DFT results

When a (111) film of Mg2Si (about 15 Å thick) is calculated with PBEsol, the ionization energy is 3.32 eV.

When a (100)-oriented surface of gadolinium iron germanide GdFe2Ge2 (space group I4/mmm, no. 139) (8.0 Å slab) is calculated with PBEsol, the magnetic moment is 1.95 μB per atom.

When O substituting for B (O_B) (site 1 of 2) in Rh6B2Sn5 (space group P-62m, no. 189) (1 out of 4) is calculated with SevenNet-0 (machine-learned potential), the substitution energy is 2.76 eV.

When RbAg2I3 (space group Cmcm) is calculated with PBEsol, the bulk modulus is 13 GPa.

We ran r2SCAN+D3(BJ) on a sheet of BiSbTe3 (space group P2/m) (2 layers) and found that its electron effective mass is 0.10 electron masses.

When a (100)-oriented surface of ZrOSe (space group P4/nmm, no. 129) (7.3 Å slab) is calculated with PBE (remark: doubtful: it includes the strain energy of another functional's geometry), the surface energy is 0.78 J/m².

We ran PBE on a (110)-oriented surface of CsCl-type NiAl (12.3 Å slab) and found that its surface energy is 1.59 J/m².

When a (11-20)-oriented surface of ordered SnS0.5Te0.5 (space group R-3m, no. 166) (8.5 Å slab) is calculated with SCAN (remark: doubtful: it includes the strain energy of another functional's geometry), the surface energy is 0.16 J/m².

When Si substituting for P (Si_P) (site 1 of 5) in Ga3Al3P5As (space group P3m1, no. 156) (5% Si doping) is calculated with r²SCAN (remark: doubtful: the moment doesn't fit the electron count, so bands are partly filled on this k-mesh), the net spin moment of the cell is 0.516 μB and the largest spin moment on one atom is 0.072 μB.

We ran PBEsol on a (11-20)-oriented surface of cobalt nickel arsenide CoNiAs2 (space group P-3m1, no. 164) (5.4 Å slab) and found that its density of states within about 0.2 eV of the Fermi level is 0.786 states/eV per atom.

When a (11-20)-oriented surface of PtSTe (space group P3m1, no. 156) (5.8 Å slab) is calculated with r²SCAN, the work function is 5.33 eV.

When intermetallic Mg3Li2Au (space group P-3m1, no. 164) is calculated with PBEsol, the formation energy is -0.32 eV per atom.

We ran HSE06@PBE on a sheet of SnSSe (space group P21/m, no. 11) (number of layers: 3) and found that its electron affinity is 5.07 eV.

When a (100)-oriented surface of cobalt nickel silicide Co2NiSi6 (space group Immm, no. 71) (3.8 Å slab) is calculated with PBE, the density of states within about 0.2 eV of the Fermi level is 0.526 states/eV per atom.

We ran PBE+D3(BJ) on Bi2Sb2S3Te2Se (space group Cm, no. 8) and found that its density is 6.710 g/cm³, its mean distance to the nearest neighbour is 2.706 Å, its lattice constant a is 14.81 Å, its lattice constant b is 4.029 Å, its lattice constant c is 9.086 Å and its β of the conventional cell is 94.48 °.

We ran PBEsol on a (100)-oriented surface of Hf4CN (space group Cmmm, no. 65) (15.0 Å slab) and found that its density of states within about 0.2 eV of the Fermi level is 0.590 states/eV per atom.

When a neutral Se antisite on the Mg site (Se_Mg) in MgZn3S2Se2 (space group Amm2, no. 38) (32-atom simulation cell) is calculated with PBEsol, the mean outward shift of the defect site's first shell of neighbours is 0.077 Å and the largest shift of a host atom is 0.198 Å.

We ran PBE on the (11-20) surface of Ca2SbCl (space group P3m1) (9.2 Å film) and found that its ionization energy is 4.02 eV.

When Zn substituting for Al in GaAlO3 (space group R-3) (7.14% Zn) is calculated with PBE, the net spin moment of the cell is 1 μB and the largest spin moment on one atom is 0.118 μB.

When the cadmium zinc mercury sulfide Cd9Zn2HgS12 (space group Cm, no. 8) is calculated with r2SCAN+D4 (remark: doubtful: it includes the strain energy of another functional's geometry), the energy of mixing from Cd3ZnS4 and Cd3HgS4 in the Cm structure is -3.405 meV/atom.

When a neutral B-site vacancy (V_B) (site 2 of 2) in GaAl3B2N6 (space group Cm, no. 8) (36-atom simulation cell) is calculated with PBEsol, the mean outward shift of the defect site's first shell of neighbours is 0.365 Å and the largest shift of a host atom is 0.509 Å.

We ran PBEsol on a (100)-oriented surface of intermetallic GdCuAl3 (space group I4mm, no. 107) (8.3 Å slab) and found that its mean distance to the nearest neighbour is 2.546 Å, its distance between the film's outermost nuclei is 6.608 Å and its shortest distance between two atoms is 2.321 Å.

When a sheet of Sb2SeTe2 (space group R3m, no. 160) (number of layers: 2) is calculated with PBE+D3 (remark: doubtful), the ionization energy is 5.26 eV.

When ordered Hf0.5Zr0.5Al3 (space group I4mm, no. 107) is calculated with PET-OMAD-S (machine-learned potential), the formation energy is -0.44 eV per atom.

We ran HSE06@PBE on a (100)-oriented surface of rutile SnO2 (space group P42/mnm, no. 136) (7.2 Å slab) and found that its computed band gap is 2.99 eV. Experimentally, bulk SnO2 (rutile, P42/mnm) has a band gap of 3.7 eV.

When Sn2Hf3GeSi2O16 (space group Pmm2, no. 25) is calculated with PBE, the computed band gap is 2.12 eV.

When Al8P4Sb3As (space group R3m, no. 160) is calculated with HSE06@PBE, the computed band gap is 1.18 eV.

We ran PBE on Y2InGaAl2N6 (space group P1, no. 1) and found that its lattice constant a is 5.348 Å, its lattice constant b is 5.966 Å and its lattice constant c is 5.980 Å.

We ran HSE06 on a neutral Sn-site vacancy (V_Sn) (site 1 of 2) in ordered Sn0.75Ge0.25O2 (space group Immm, no. 71) (24-atom simulation cell) (remark: doubtful) and found that its computed widest gap near the Fermi level is 0.575 eV.

When a (11-20)-oriented surface of AlBN2 (space group P3m1, no. 156) (7.1 Å slab) is calculated with PBEsol, the surface energy is 1.22 J/m².

When a neutral Pb antisite on the Se site (Pb_Se) in Pb3S2Se (space group Immm, no. 71) (30-atom supercell, referenced to the pure elements) is calculated with PBEsol (remark: doubtful), the formation energy is 2.69 eV.

When a (001)-oriented surface of Na (space group Pm-3n, no. 223) (10.8 Å slab) is calculated with PW91, the work function is 2.59 eV. As measured, Na (bcc, Im-3m) has a work function of 2.75 eV.